Simulation summary

Task: estimate the HSE06 (partly with r²SCAN force constants) + T-matrix and Boltzmann transport result for hydrogen at the oxygen position in IGZO (ZnInGaO4) (R3m, No. 160) (ordered model, (1 Ga + 3 Zn)-coordinated O site, charge +1, no free-carrier scattering, 1e20 defects/cm³) (remark: the same calculation in r2SCAN missed its lab check on dopants that give free carriers; the defect's scattering is probably a little low; the real, disordered material conducts heat much less well).
Answer: average inverse phonon lifetime due to defects at 0.5 THz 0.015 ns⁻¹, average inverse phonon lifetime due to defects at 1 THz 0.24 ns⁻¹, average inverse phonon lifetime due to defects at 1.5 THz 1.6 ns⁻¹, average inverse phonon lifetime due to defects at 2 THz 12 ns⁻¹, average inverse phonon lifetime due to defects at 3 THz 65 ns⁻¹ and average inverse phonon lifetime due to defects at 4 THz 56 ns⁻¹